Compound, System, Theory, Remark, Result
a-In–Ga–Zn–O with cation ratio In:Ga:Zn = 1:1:2, "Ga atom (with a share of the trapped electrons; neighbours O at 1.84, 1.86 and 1.90 Å; nearest metal Zn at 2.55 Å; 1.73 Å from the defect) at an O vacancy (charge 0; the missing O was bonded to 1 In, 1 Ga and 2 Zn; nearest metals Ga at 1.7 Å, Zn at 1.7 Å, In at 1.8 Å, Zn at 2.3 Å and In at 3.4 Å)", HSE06 on r2SCAN geometries, such values missed their lab check; a learned potential made the glass, quadrupole coupling C_Q of ⁷¹Ga -10.7 MHz; field-gradient asymmetry η 0.52
a-InGaZnO₄ at a low density of 5.24 g/cm³, "Ga atom (bonded to 5 O; 3.66 Å from the defect) at an O vacancy holding one H (charge +1; as H on metal; the missing O was bonded to 1 Ga and 2 Zn; nearest metals Ga at 1.6 Å, Zn at 2.0 Å, Zn at 2.1 Å, Zn at 3.4 Å and Ga at 3.6 Å)", LAK on r2SCAN geometries, "such values missed their lab check; a learned potential made the glass; the sign means little, as η is near 1", quadrupole coupling C_Q of ⁷¹Ga -12.4 MHz
amorphous indium gallium oxide with an atomic In:Ga ratio of 1:5, "Ga atom (bonded to 4 O; 3.18 Å from the defect) at interstitial H (charge -1; as H on metal; nearest metals Ga at 1.6 Å, Ga at 2.0 Å, Ga at 2.4 Å, In at 3.1 Å and Ga at 3.2 Å)", HSE06 on r2SCAN geometries, such values missed their lab check; a learned potential made the glass; usually not the lowest form at this charge, quadrupole coupling C_Q of ⁷¹Ga 10.0 MHz
amorphous In-Ga-Zn oxide (In:Ga:Zn = 3:1:2), "Ga atom (bonded to 4 O; 3.27 Å from the defect) at an O vacancy holding two H (charge 0; as two H on metals; the missing O was bonded to 2 In and 1 Ga; nearest metals Ga at 1.8 Å, In at 2.1 Å, In at 2.4 Å, Ga at 3.4 Å and Zn at 3.5 Å)", LAK on r2SCAN geometries, such values missed their lab check; a learned potential made the glass, quadrupole coupling C_Q of ⁷¹Ga -17.5 MHz
a-In–Ga–Zn–O with cation ratio In:Ga:Zn = 2:3:1, "Ga atom (bonded to 4 O; 3.94 Å from the defect) at interstitial H (charge +1; as a hydroxyl; nearest metals Ga at 2.4 Å, In at 2.4 Å, Zn at 2.5 Å, Ga at 2.6 Å and Ga at 2.9 Å)", LAK on r2SCAN geometries, such values missed their lab check; a learned potential made the glass, quadrupole coupling C_Q of ⁷¹Ga -14.3 MHz
a-In–Ga–Zn–O with cation ratio In:Ga:Zn = 1:3:2, "Ga atom (bonded to 4 O; 3.12 Å from the defect) at an O vacancy holding one H (charge -1; as H on metal; the missing O was bonded to 1 In and 2 Ga; nearest metals Ga at 1.8 Å, Ga at 2.0 Å, Ga at 2.8 Å, In at 3.0 Å and Zn at 3.3 Å)", r2SCAN, "such values missed their lab check; a learned potential made the glass; metals trap two of the electrons, and in HSE06 such forms are almost never as stable as charge +1; includes a lasting rearrangement of the glass", quadrupole coupling C_Q of ⁷¹Ga 17.1 MHz; field-gradient asymmetry η 0.68
amorphous indium gallium oxide with an atomic In:Ga ratio of 1:1, "Ga atom (bonded to 4 O at 1.82 to 1.88 Å) (the lower in coupling of 2 such), quenched sample no. 3, free of defects", HSE06 on r2SCAN geometries, such values missed their lab check; a learned potential made the glass, quadrupole coupling C_Q of ⁷¹Ga -9.9 MHz
a-In–Ga–Zn–O with cation ratio In:Ga:Zn = 10:1:1, "Ga atom (bonded to 4 O; to 5 O without the defect; 2.22 Å from the defect) at an O vacancy (charge 0; the missing O was bonded to 2 In and 1 Ga; nearest metals In at 1.7 Å, In at 1.8 Å, Ga at 2.2 Å, In at 3.6 Å and Zn at 3.8 Å)", r2SCAN, such values missed their lab check; a learned potential made the glass; it may ionize in a larger cell, quadrupole coupling C_Q of ⁷¹Ga 15.7 MHz; field-gradient asymmetry η 0.88